Simulation summary

[r2SCAN shifted to the HSE06 gap] magnesium ultraphosphate (MgP4O11) (space group P21/c, #14): optical absorption edge at 1 μm⁻¹ (direct transitions only) = 8.18 eV, theoretical onset–gap separation (E_onset − E_gap) = 0.88 eV, optical absorption edge at 10 μm⁻¹ (direct transitions only) = 9.34 eV, direct contribution to the absorption coefficient at 589 nm = 0.00 per μm, theoretical maximum power conversion efficiency of a 0.5 μm thick solar cell from direct absorption = 0.0 %
[r2SCAN shifted to the HSE06 gap] F6HfKLi (space group P-31c, #163): optical absorption edge at 1 μm⁻¹ (direct transitions only) = 9.90 eV, theoretical onset–gap separation (E_onset − E_gap) = 0.13 eV, optical absorption edge at 10 μm⁻¹ (direct transitions only) = 10.13 eV, direct contribution to the absorption coefficient at 589 nm = 0.00 per μm, theoretical maximum power conversion efficiency of a 0.5 μm thick solar cell from direct absorption = 0.0 %
[r2SCAN shifted to the HSE06 gap] O9S2Ta2 (space group P21/c, #14): optical absorption edge at 1 μm⁻¹ (direct transitions only) = 4.04 eV, theoretical onset–gap separation (E_onset − E_gap) = 0.08 eV, optical absorption edge at 10 μm⁻¹ (direct transitions only) = 4.63 eV, direct contribution to the absorption coefficient at 589 nm = 0.00 per μm, theoretical maximum power conversion efficiency of a 0.5 μm thick solar cell from direct absorption = 0.0 %
[r2SCAN+U shifted to the HSE06 gap] Fe4O9P2 (space group P21/c, #14): optical absorption edge at 1 μm⁻¹ (direct transitions only) = 3.95 eV, theoretical onset–gap separation (E_onset − E_gap) = 0.77 eV, optical absorption edge at 10 μm⁻¹ (direct transitions only) = 5.69 eV, direct contribution to the absorption coefficient at 589 nm = 0.00 per μm, theoretical maximum power conversion efficiency of a 0.5 μm thick solar cell from direct absorption = 0.3 %
[r2SCAN+U shifted to the HSE06 gap] hodgkinsonite (H2MnO6SiZn2): optical absorption edge at 1 μm⁻¹ (direct transitions only) = 4.35 eV, theoretical onset–gap separation (E_onset − E_gap) = 1.54 eV, optical absorption edge at 10 μm⁻¹ (direct transitions only) = 5.80 eV, direct contribution to the absorption coefficient at 589 nm = 0.00 per μm, theoretical maximum power conversion efficiency of a 0.5 μm thick solar cell from direct absorption = 1.0 %
[r2SCAN+rVV10 shifted to the HSE06 gap] Ba3Se2S (space group Immm): optical absorption edge at 1 μm⁻¹ (direct transitions only) = 3.07 eV, theoretical onset–gap separation (E_onset − E_gap) = 0.21 eV, optical absorption edge at 10 μm⁻¹ (direct transitions only) = 3.35 eV, direct contribution to the absorption coefficient at 589 nm = 0.00 per μm, theoretical maximum power conversion efficiency of a 0.5 μm thick solar cell from direct absorption = 3.4 %
[r2SCAN shifted to the HSE06 gap] Ba4BiO15ScTi4 (space group Cmmm, #65): optical absorption edge at 1 μm⁻¹ (direct transitions only) = 3.69 eV, theoretical onset–gap separation (E_onset − E_gap) = 0.24 eV, optical absorption edge at 10 μm⁻¹ (direct transitions only) = 3.98 eV, direct contribution to the absorption coefficient at 589 nm = 0.00 per μm, theoretical maximum power conversion efficiency of a 0.5 μm thick solar cell from direct absorption = 0.6 %
[r2SCAN shifted to the HSE06 gap] As3CaF15 (space group P212121, #19): optical absorption edge at 1 μm⁻¹ (direct transitions only) = 7.28 eV, theoretical onset–gap separation (E_onset − E_gap) = 0.08 eV, optical absorption edge at 10 μm⁻¹ (direct transitions only) = 7.35 eV, direct contribution to the absorption coefficient at 589 nm = 0.00 per μm, theoretical maximum power conversion efficiency of a 0.5 μm thick solar cell from direct absorption = 0.0 %
[r2SCAN+rVV10 shifted to the HSE06 gap] Ca2I2Se (space group R-3m, #166): optical absorption edge at 1 μm⁻¹ (direct transitions only) = 4.56 eV, theoretical onset–gap separation (E_onset − E_gap) = 0.81 eV, optical absorption edge at 10 μm⁻¹ (direct transitions only) = 4.61 eV, direct contribution to the absorption coefficient at 589 nm = 0.00 per μm, theoretical maximum power conversion efficiency of a 0.5 μm thick solar cell from direct absorption = 0.0 %
[r2SCAN shifted to the HSE06 gap] Pu2O2(CN2) (space group P-3m1): optical absorption edge at 1 μm⁻¹ (direct transitions only) = 2.97 eV, theoretical onset–gap separation (E_onset − E_gap) = 0.04 eV, optical absorption edge at 10 μm⁻¹ (direct transitions only) = 3.00 eV, direct contribution to the absorption coefficient at 589 nm = 0.00 per μm, theoretical maximum power conversion efficiency of a 0.5 μm thick solar cell from direct absorption = 4.9 %
[r2SCAN+rVV10 shifted to the HSE06 gap] Br6KLiPt (space group P312, #149): optical absorption edge at 1 μm⁻¹ (direct transitions only) = 2.83 eV, theoretical onset–gap separation (E_onset − E_gap) = 0.14 eV, optical absorption edge at 10 μm⁻¹ (direct transitions only) = 2.95 eV, direct contribution to the absorption coefficient at 589 nm = 0.00 per μm, theoretical maximum power conversion efficiency of a 0.5 μm thick solar cell from direct absorption = 6.5 %
[r2SCAN shifted to the HSE06 gap] KB5O7(OH)2 (space group P21/c): optical absorption edge at 1 μm⁻¹ (direct transitions only) = 8.17 eV, theoretical onset–gap separation (E_onset − E_gap) = 0.49 eV, optical absorption edge at 10 μm⁻¹ (direct transitions only) = 8.67 eV, direct contribution to the absorption coefficient at 589 nm = 0.00 per μm, theoretical maximum power conversion efficiency of a 0.5 μm thick solar cell from direct absorption = 0.0 %
[r2SCAN+rVV10 shifted to the HSE06 gap] Zn(TFSI)2 (ZnC4N2S4O8F12) (space group P21/c, #14): optical absorption edge at 1 μm⁻¹ (direct transitions only) = 7.68 eV, theoretical onset–gap separation (E_onset − E_gap) = 0.05 eV, optical absorption edge at 10 μm⁻¹ (direct transitions only) = 8.07 eV, direct contribution to the absorption coefficient at 589 nm = 0.00 per μm, theoretical maximum power conversion efficiency of a 0.5 μm thick solar cell from direct absorption = 0.0 %
[r2SCAN shifted to the HSE06 gap + SOC] F6PbTh (space group P2/c, #13): optical absorption edge at 1 μm⁻¹ (direct transitions only) = 6.64 eV, theoretical onset–gap separation (E_onset − E_gap) = 0.09 eV, optical absorption edge at 10 μm⁻¹ (direct transitions only) = 6.71 eV, direct contribution to the absorption coefficient at 589 nm = 0.00 per μm, theoretical maximum power conversion efficiency of a 0.5 μm thick solar cell from direct absorption = 0.0 %
[r2SCAN shifted to the HSE06 gap] ytterbium dioxide (YbO2) (space group C2/m, #12): optical absorption edge at 1 μm⁻¹ (direct transitions only) = 4.52 eV, theoretical onset–gap separation (E_onset − E_gap) = 0.06 eV, optical absorption edge at 10 μm⁻¹ (direct transitions only) = 4.69 eV, direct contribution to the absorption coefficient at 589 nm = 0.00 per μm, theoretical maximum power conversion efficiency of a 0.5 μm thick solar cell from direct absorption = 0.0 %
[r2SCAN shifted to the HSE06 gap + SOC] NaCa2BiCl8 (space group P2/m): optical absorption edge at 1 μm⁻¹ (direct transitions only) = 3.71 eV, theoretical onset–gap separation (E_onset − E_gap) = 0.06 eV, optical absorption edge at 10 μm⁻¹ (direct transitions only) = 3.76 eV, direct contribution to the absorption coefficient at 589 nm = 0.00 per μm, theoretical maximum power conversion efficiency of a 0.5 μm thick solar cell from direct absorption = 0.5 %
[r2SCAN shifted to the HSE06 gap] CsBrF2 (space group Pnma): optical absorption edge at 1 μm⁻¹ (direct transitions only) = 5.29 eV, theoretical onset–gap separation (E_onset − E_gap) = 0.15 eV, optical absorption edge at 10 μm⁻¹ (direct transitions only) = 7.19 eV, direct contribution to the absorption coefficient at 589 nm = 0.00 per μm, theoretical maximum power conversion efficiency of a 0.5 μm thick solar cell from direct absorption = 0.0 %
[r2SCAN+U+rVV10 shifted to the HSE06 gap] Br7Cs2KMn2 (space group I4/mmm, #139): optical absorption edge at 1 μm⁻¹ (direct transitions only) = 4.81 eV, theoretical onset–gap separation (E_onset − E_gap) = 0.35 eV, optical absorption edge at 10 μm⁻¹ (direct transitions only) = 5.06 eV, direct contribution to the absorption coefficient at 589 nm = 0.00 per μm, theoretical maximum power conversion efficiency of a 0.5 μm thick solar cell from direct absorption = 0.0 %
[r2SCAN+rVV10 shifted to the HSE06 gap] C18H26Lu2N2O20 (space group P-1, #2): optical absorption edge at 1 μm⁻¹ (direct transitions only) = 4.86 eV, theoretical onset–gap separation (E_onset − E_gap) = 0.12 eV, optical absorption edge at 10 μm⁻¹ (direct transitions only) = 5.15 eV, direct contribution to the absorption coefficient at 589 nm = 0.00 per μm, theoretical maximum power conversion efficiency of a 0.5 μm thick solar cell from direct absorption = 0.0 %
[r2SCAN shifted to the HSE06 gap] Ca2Ti6O11N2 (space group Cm): optical absorption edge at 1 μm⁻¹ (direct transitions only) = 3.95 eV, theoretical onset–gap separation (E_onset − E_gap) = 0.57 eV, optical absorption edge at 10 μm⁻¹ (direct transitions only) = 4.21 eV, direct contribution to the absorption coefficient at 589 nm = 0.00 per μm, theoretical maximum power conversion efficiency of a 0.5 μm thick solar cell from direct absorption = 0.2 %
[r2SCAN shifted to the HSE06 gap] CuGeO3 (space group Pbam): optical absorption edge at 1 μm⁻¹ (direct transitions only) = 4.13 eV, theoretical onset–gap separation (E_onset − E_gap) = 0.11 eV, optical absorption edge at 10 μm⁻¹ (direct transitions only) = 4.36 eV, direct contribution to the absorption coefficient at 589 nm = 0.00 per μm, theoretical maximum power conversion efficiency of a 0.5 μm thick solar cell from direct absorption = 0.0 %
[r2SCAN+U shifted to the HSE06 gap] NaCeIn2Cl6 (space group C2/m): optical absorption edge at 1 μm⁻¹ (direct transitions only) = 5.12 eV, theoretical onset–gap separation (E_onset − E_gap) = 1.12 eV, optical absorption edge at 10 μm⁻¹ (direct transitions only) = 5.91 eV, direct contribution to the absorption coefficient at 589 nm = 0.00 per μm, theoretical maximum power conversion efficiency of a 0.5 μm thick solar cell from direct absorption = 0.0 %
[r2SCAN+rVV10 shifted to the HSE06 gap] C3H3O3N3 (space group C2/c, #15): optical absorption edge at 1 μm⁻¹ (direct transitions only) = 6.66 eV, theoretical onset–gap separation (E_onset − E_gap) = 0.11 eV, optical absorption edge at 10 μm⁻¹ (direct transitions only) = 6.92 eV, direct contribution to the absorption coefficient at 589 nm = 0.00 per μm, theoretical maximum power conversion efficiency of a 0.5 μm thick solar cell from direct absorption = 0.0 %
[r2SCAN shifted to the HSE06 gap] triclinic rubidium dichromate: optical absorption edge at 1 μm⁻¹ (direct transitions only) = 4.28 eV, theoretical onset–gap separation (E_onset − E_gap) = 0.01 eV, optical absorption edge at 10 μm⁻¹ (direct transitions only) = 4.40 eV, direct contribution to the absorption coefficient at 589 nm = 0.00 per μm, theoretical maximum power conversion efficiency of a 0.5 μm thick solar cell from direct absorption = 0.0 %
[r2SCAN shifted to the HSE06 gap] CaO6SiTe (space group P312, #149): optical absorption edge at 1 μm⁻¹ (direct transitions only) = 5.75 eV, theoretical onset–gap separation (E_onset − E_gap) = 0.28 eV, optical absorption edge at 10 μm⁻¹ (direct transitions only) = 6.19 eV, direct contribution to the absorption coefficient at 589 nm = 0.00 per μm, theoretical maximum power conversion efficiency of a 0.5 μm thick solar cell from direct absorption = 0.0 %
[r2SCAN shifted to the HSE06 gap] strontium chlorapatite (Sr5(PO4)3Cl): optical absorption edge at 1 μm⁻¹ (direct transitions only) = 7.76 eV, theoretical onset–gap separation (E_onset − E_gap) = 0.84 eV, optical absorption edge at 10 μm⁻¹ (direct transitions only) = 8.14 eV, direct contribution to the absorption coefficient at 589 nm = 0.00 per μm, theoretical maximum power conversion efficiency of a 0.5 μm thick solar cell from direct absorption = 0.0 %
[r2SCAN+rVV10 shifted to the HSE06 gap] Br8CsPuSn2 (space group P-1, #2): optical absorption edge at 1 μm⁻¹ (direct transitions only) = 3.47 eV, theoretical onset–gap separation (E_onset − E_gap) = 0.51 eV, optical absorption edge at 10 μm⁻¹ (direct transitions only) = 5.05 eV, direct contribution to the absorption coefficient at 589 nm = 0.00 per μm, theoretical maximum power conversion efficiency of a 0.5 μm thick solar cell from direct absorption = 1.4 %
[r2SCAN+rVV10 shifted to the HSE06 gap] Rb2Na2TeS (space group P4mm): optical absorption edge at 1 μm⁻¹ (direct transitions only) = 2.93 eV, theoretical onset–gap separation (E_onset − E_gap) = 0.08 eV, optical absorption edge at 10 μm⁻¹ (direct transitions only) = 4.01 eV, direct contribution to the absorption coefficient at 589 nm = 0.00 per μm, theoretical maximum power conversion efficiency of a 0.5 μm thick solar cell from direct absorption = 5.0 %
[r2SCAN+U shifted to the HSE06 gap] F2Fe3H4KO12P3 (space group C2/c, #15): optical absorption edge at 1 μm⁻¹ (direct transitions only) = 3.94 eV, theoretical onset–gap separation (E_onset − E_gap) = 0.10 eV, optical absorption edge at 10 μm⁻¹ (direct transitions only) = 6.74 eV, direct contribution to the absorption coefficient at 589 nm = 0.00 per μm, theoretical maximum power conversion efficiency of a 0.5 μm thick solar cell from direct absorption = 0.0 %
[r2SCAN shifted to the HSE06 gap + SOC] AgBiF6Zn (space group P-31c, #163): optical absorption edge at 1 μm⁻¹ (direct transitions only) = 4.36 eV, theoretical onset–gap separation (E_onset − E_gap) = 0.23 eV, optical absorption edge at 10 μm⁻¹ (direct transitions only) = 4.56 eV, direct contribution to the absorption coefficient at 589 nm = 0.00 per μm, theoretical maximum power conversion efficiency of a 0.5 μm thick solar cell from direct absorption = 0.0 %
[r2SCAN shifted to the HSE06 gap] KO4RbSb2 (space group C2, #5): optical absorption edge at 1 μm⁻¹ (direct transitions only) = 3.43 eV, theoretical onset–gap separation (E_onset − E_gap) = 0.33 eV, optical absorption edge at 10 μm⁻¹ (direct transitions only) = 4.55 eV, direct contribution to the absorption coefficient at 589 nm = 0.00 per μm, theoretical maximum power conversion efficiency of a 0.5 μm thick solar cell from direct absorption = 1.8 %
[r2SCAN+U shifted to the HSE06 gap] rutile-type nickel fluoride: optical absorption edge at 1 μm⁻¹ (direct transitions only) = 6.43 eV, theoretical onset–gap separation (E_onset − E_gap) = 0.46 eV, optical absorption edge at 10 μm⁻¹ (direct transitions only) = 6.55 eV, direct contribution to the absorption coefficient at 589 nm = 0.00 per μm, theoretical maximum power conversion efficiency of a 0.5 μm thick solar cell from direct absorption = 0.0 %